{"compound": "orthorhombic Ru₂Si", "space_group": "Pnma", "system": "0.2 at.% Ru-rich", "method": "PBEsol + transition-state theory with r2SCAN vibrations", "remark": "the same calculation in r2SCAN missed its lab check on diffusion in compounds; a lower path may exist", "Arrhenius activation energy of the c-axis mass-transport diffusion coefficient of complete formula units (not a tracer coefficient) at 300 °C [eV]": 4.65, "common logarithm of the c-axis net-transport diffusivity (not the tracer value) of whole formula units in cm²/s at 100 °C": -60.1, "common logarithm of the c-axis net-transport diffusivity (not the tracer value) of whole formula units in cm²/s at 300 °C": -38.5, "common logarithm of the c-axis net-transport diffusivity (not the tracer value) of whole formula units in cm²/s at 400 °C": -32.4}
{"compound": "tetragonal LaSi₂", "space_group": "I4₁/amd", "system": "0.2 at.% Si-rich", "method": "RPBE + transition-state theory with r2SCAN vibrations", "remark": "the same calculation in r2SCAN missed its lab check on diffusion in compounds; leaves out a mechanism that could be faster; a lower path may exist", "activation energy for net-transport (non-tracer) diffusion of whole formula units in the basal plane at 300 °C [eV]": 2.78, "lg(D_⊥c/(cm²/s)) for net, non-tracer transport of complete formula units, T = 100 °C": -39.6, "lg(D_⊥c/(cm²/s)) for net, non-tracer transport of complete formula units, T = 300 °C": -26.4, "lg(D_⊥c/(cm²/s)) for net, non-tracer transport of complete formula units, T = 400 °C": -22.8}
{"compound": "tetragonal AlRe₂", "space_group": "I4/mmm", "system": "0.2 at.% Re-rich", "method": "r2SCAN + transition-state theory with r2SCAN vibrations", "remark": "this method missed its lab check on diffusion in compounds; a lower path may exist", "activation energy for net-transport (non-tracer) diffusion of whole formula units in the basal plane at 300 °C [eV]": 5.20, "lg(D_⊥c/(cm²/s)) for net, non-tracer transport of complete formula units, T = 100 °C": -72.4, "lg(D_⊥c/(cm²/s)) for net, non-tracer transport of complete formula units, T = 300 °C": -47.9, "lg(D_⊥c/(cm²/s)) for net, non-tracer transport of complete formula units, T = 400 °C": -41.1, "D_0,⟂c(formula unit), net transport, not tracer [cm²/s]": 0.007, "ΔV* of the net-transport diffusivity of whole formula units (not tracer), in the basal plane [atomic volumes]": 1.22}
{"compound": "tetragonal Mo₅Si₃", "space_group": "I4/mcm", "system": "0.2 at.% Si-rich", "method": "r2SCAN + transition-state theory with r2SCAN vibrations", "remark": "this method missed its lab check on diffusion in compounds; a lower path may exist", "Arrhenius activation energy of the c-axis mass-transport diffusion coefficient of complete formula units (not a tracer coefficient) at 300 °C [eV]": 3.57, "common logarithm of the c-axis net-transport diffusivity (not the tracer value) of whole formula units in cm²/s at 100 °C": -46.7, "common logarithm of the c-axis net-transport diffusivity (not the tracer value) of whole formula units in cm²/s at 300 °C": -29.9, "common logarithm of the c-axis net-transport diffusivity (not the tracer value) of whole formula units in cm²/s at 400 °C": -25.2, "pre-exponential factor of the net-transport (non-tracer) diffusion coefficient of whole formula units along the c axis [cm²/s]": 30, "pressure-derived activation volume V_a of the formula-unit mass-transport diffusivity (non-tracer), along [001] [atomic volumes]": 0.70}